{"compound": "corundum (aluminium oxide)", "system": "substitutional platinum on the aluminum site (Pt_{Al}), charge 0, spin 1/2, about C1 symmetry, nucleus: Al with 6 O at 1.84 to 1.99 Å, 2.81 Å from the atom with the most spin", "method": "PBEsol on HSE06 geometries", "remark": "the isotropic part lacks core polarization", "a_iso(²⁷Al) [MHz]": -5.54, "b(²⁷Al) = (A_∥ − A_iso)/2 [MHz]": 0.60}
{"compound": "scandium-doped Hf₀.₇₅Zr₀.₂₅O₂ in the polar Pca2_1 phase, Sc on 12.5% of cation sites with compensating V_O on 3.12% of O sites", "system": "stress-free, one quasi-random Hf21Zr7Sc4O62 cell", "method": "r2SCAN+rVV10", "average Born effective charge of Sc [e]": 3.93, "average Born effective charge of Hf [e]": 5.16, "average Born effective charge of Zr [e]": 5.29, "average Born effective charge of O [e]": -2.60}
{"compound": "amorphous indium zinc oxide with an atomic In:Zn ratio of 1:2", "system": "O atom (neighbours Zn at 2.07 Å (which has 4 O), Zn at 2.12 Å (4 O), In at 2.16 Å (5 O), In at 2.20 Å (5 O); 3.0 Å from the defect) at an O vacancy holding one H (charge +1; as H on metal; the missing O was bonded to 1 In and 3 Zn; nearest metals Zn at 1.9 Å, Zn at 2.0 Å, In at 2.3 Å, Zn at 2.6 Å and Zn at 3.4 Å)", "method": "r2SCAN ΔSCF", "remark": "not checked against measurements; a learned potential made the glass; without the cell's charged background, about 0.2 eV higher per unit of positive charge", "XPS chemical shift ΔE_b of the O 1s level relative to its mean in the defect-free film [eV]": -0.25}
{"compound": "α-quartz SiO₂(0001) after exchange of 2.8 O/nm² for F at a F:O ratio of 2:1, starting from the bare siloxane termination", "system": "1.44 nm² cell", "method": "r2SCAN+rVV10", "no. of broken back bonds (whole cell)": 0}
{"compound": "YAl₃N₄", "space_group": "Cm, no. 8", "system": "substitutional palladium on the aluminum site (Pd_{Al}), an ordered alloy, on the 2a site with 4 N neighbours at a mean 1.95 Å", "method": "r2SCAN with HSE06 band edges", "remark": "a further charge may be stable", "highest stable charge state [e]": 3, "lowest stable net charge [e]": -3}
{"compound": "elemental silicon (Si)", "space_group": "Fd-3m, no. 227", "system": "N substituting for Si at an undissociated 60° dislocation, Burgers vector 1/2⟨110⟩, line along ⟨110⟩, glide plane (111), core structure: glide set, with a 5/7 ring and its core atoms paired along the line, one defect per 15.4 Å of line", "method": "HSE06 on r2SCAN geometries", "remark": "the same calculation in r2SCAN missed its lab check", "defect–dislocation interaction energy at defect charge q = 0, with attraction counted as positive [eV]": 2.18, "defect–dislocation interaction energy at defect charge q = +1, with attraction counted as positive [eV]": 2.02}
{"compound": "NH2 adsorbed on Ru(10-15) precovered with 1.8 (EtCp) per nm²", "system": "1.69 nm² cell", "method": "RPBE//rev-vdW-DF2", "remark": "the same calculation in rev-vdW-DF2 missed its lab check on clean surfaces", "formation energy relative to NH₃(g) and H₂(g) [eV]": -0.57}
{"compound": "OsAl", "space_group": "Pm-3m, no. 221", "system": "freestanding 0.45-nm-thick (100)-oriented thin film, 3 atomic layers, both faces Al-terminated", "method": "RPBE on rescaled r2SCAN geometries", "remark": "the relaxation wasn't fully converged", "maximum magnetic moment per atomic site [μ_B]": 0.16, "min. on-site moment μ_min (negative if antiparallel to μ_max) [μ_B]": 0.03, "signed sum of atomic magnetic moments in the 3-atom cell [μ_B]": 0.22}
{"compound": "neodymium-doped ZrO₂ in the polar Pca2_1 phase, Nd on 6.25% of cation sites with compensating V_O on 1.56% of O sites", "system": "clamped to the polar phase's (111) plane at -2% biaxial strain, in its own lowest orientation, one quasi-random Zr30Nd2O63 cell", "method": "DFT-LDA", "remark": "not checked against measurements", "pseudocubic lattice parameter, shortest axis [angstrom]": 5.029, "median of the three pseudocubic lattice parameters [angstrom]": 5.057, "long-axis lattice parameter of the pseudocubic cell [angstrom]": 5.183}
{"compound": "ordered Hf₀.₅Zr₀.₅O₂", "space_group": "Pc, no. 7", "system": "vacancy–tungsten complex (V_{Zr}–W_{Hf}), polar orthorhombic phase, Hf and Zr in alternate (001) planes, charge 0", "method": "r2SCAN meta-GGA", "remark": "such values missed their lab check", "O 1s XPS binding energy shift from the pristine host (initial-state approximation, one atom 4.0 Å away from the defect center) [eV]": -0.65, "O 1s XPS binding energy shift from the pristine host (initial-state approximation, one atom 4.2 Å away from the defect center) [eV]": -0.69}
{"compound": "4H-carborundum", "space_group": "P6₃mc, no. 186", "system": "fluorine–chlorine complex (Fᵢ–Cl_{C}), 4H polytype, charge -1, spin 1/2, on the hexagonal site of C, about C1 symmetry, nucleus: C with 4 Si at 1.84 to 1.89 Å, 1.84 Å from the atom with the most spin", "method": "DD-PBE0 on HSE06 geometries", "A_iso(¹³C) [MHz]": 21.5, "dipolar part of the ¹³C hyperfine interaction, (A∥ − A_iso)/2 [MHz]": 2.38, "local spin population from Voronoi analysis [electrons]": 0.029}
{"compound": "zinc-blende boron nitride", "system": "carbon–carbon complex (C_{B}–C_{B}), charge -1, spin 1/2, about C1 symmetry, nucleus: C with 1 C at 1.45 Å and 3 N at 1.47 to 1.49 Å, part of the defect, 1.45 Å from the atom with the most spin", "method": "r2SCAN on HSE06 geometries", "remark": "this charge is never the stable one", "local spin population from Voronoi analysis [electrons]": 0.005}
{"compound": "N diffusion along the coincidence interface of Ru(0001) with O-terminated α-quartz SiO2(0001)", "system": "matched at 13:4 surface cells, rotated by 13.9°, SiO2 strained by -0.9% and -0.9%", "method": "RPBE", "remark": "the same calculation in r2SCAN missed its lab check; an idealized interface; some host atoms leave their sites in the lowest form", "Q along [2-1-10] (formation + migration) [eV]": 2.04, "Q along [01-10] (formation + migration) [eV]": 2.04, "activation energy in the easiest direction minus the bulk value [eV]": 1.17, "segregation-corrected activation energy difference, Q_gb + E_seg − Q_bulk (easiest direction) [eV]": -0.66}
{"compound": "TiO2", "space_group": "P42/mnm", "system": "rutile-type structure, in shear on (010) along [001], other stresses relaxed", "method": "RPBE", "remark": "past the first instability in r2SCAN", "Cauchy shear stress at 24.5% shear strain [GPa]": 22.3, "Cauchy shear stress at 28% shear strain [GPa]": 23.7, "Cauchy shear stress at 31.5% shear strain [GPa]": 24.0, "Cauchy shear stress at 33.2% shear strain [GPa]": 23.6, "Cauchy shear stress at 35% shear strain [GPa]": 22.7}
{"compound": "β-Si3N4(0001) with 6.0 F and 6.0 NH per nm²", "system": "ligand transfer F* + Hhfac → hfac* + HF, which hands hfac to a top Si atom (originally bonded to 3 N and 1 F), 1.50 nm² cell", "method": "RPBE//r2SCAN+rVV10", "remark": "not checked against measurements; the product has a lower form", "reaction energy from the separated reactants to the separated products [eV]": 1.81, "E_des(product) [eV]": 0.15}
{"compound": "bare tetragonal SrTiO3(001), SrO-ended", "system": "ordered monolayer of the carboxylic acid C9H18O2 (R-COOH → RCOO* + H*, R = octyl, H* on a surface anion), 3.3 molecules per nm², 1 per cell", "method": "rev-vdW-DF2", "count of tail torsion angles in the gauche state [per cell]": 0, "average number of molecule–surface bonds [per molecule]": 4, "average O(molecule)–Sr(surface) bond distance [angstrom]": 2.68}